According to r²SCAN, beryllium telluride (001) contacted by trichromium silicide has an interface energy of 2.49 J/m².

According to r²SCAN, Ti3SiC2 on InGaAs2(110) has an interface energy of -0.561 J/m².

According to r²SCAN, YGe on SiGe(110) has an interface energy of 0.744 J/m².

At the r²SCAN level, boron phosphide (110) contacted by calcium shows an interface energy of -1.67 J/m².

At the r²SCAN level, beryllium telluride (110) contacted by niobium diboride shows an interface energy of 1.49 J/m².

According to r²SCAN, zinc selenide (110) contacted by titanium has an interface energy of -0.323 J/m².

According to r²SCAN, gallium phosphide (110) contacted by tantalum disilicide has an interface energy of 1.54 J/m².

At the r²SCAN level, InGaAs2(001) contacted by titanium nitride shows an interface energy of 1.44 J/m².

According to r²SCAN, Ga on ZnS(001) has an interface energy of 0.405 J/m².

At the r²SCAN level, aluminum arsenide (110) contacted by tantalum shows an interface energy of 0.806 J/m².

At the r²SCAN level, silicon(110) contacted by palladium shows an interface energy of -4.03 J/m².

According to r²SCAN, In on Ge(110) has an interface energy of 0.405 J/m².